First-principles data

As50Te30Sb12Sn8 glass by r²SCAN with HSE06's shift (remark: a learned potential made the glass) → real part of the refractive index at 1550 nm 4.918
Se55S40Ge5 glass by r²SCAN with HSE06's shift (remark: a learned potential made the glass) → real part of the refractive index at 1550 nm 2.362
Te42Se30As28 glass by r²SCAN with HSE06's shift (remark: a learned potential made the glass) → real part of the refractive index at 1550 nm 3.925
amorphous Ge18Si18Te64 by r²SCAN with HSE06's shift (remark: a learned potential made the glass) → real part of the refractive index at 1550 nm 3.599
Se46Te29Ge25 glass by r²SCAN with HSE06's shift (remark: a learned potential made the glass) → real part of the refractive index at 1550 nm 3.009
Se79Ge16As5 glass by r²SCAN with HSE06's shift (remark: a learned potential made the glass) → real part of the refractive index at 1550 nm 2.556
Ge43Te27Se24Si6 glass by r²SCAN with HSE06's shift (remark: a learned potential made the glass) → real part of the refractive index at 1550 nm 3.947
amorphous Ge31Si19Te36S14 by r²SCAN with HSE06's shift (remark: a learned potential made the glass) → real part of the refractive index at 1550 nm 3.717
Te60Se24Ge16 glass by r²SCAN with HSE06's shift (remark: a learned potential made the glass) → real part of the refractive index at 1550 nm 3.676
Te56S31As13 glass by r²SCAN with HSE06's shift (remark: a learned potential made the glass) → real part of the refractive index at 1550 nm 4.191
amorphous Sb26Ge18S56 by r²SCAN with HSE06's shift (remark: a learned potential made the glass) → real part of the refractive index at 1550 nm 2.732
S71Se22As7 glass by r²SCAN with HSE06's shift (remark: a learned potential made the glass) → real part of the refractive index at 1550 nm 2.242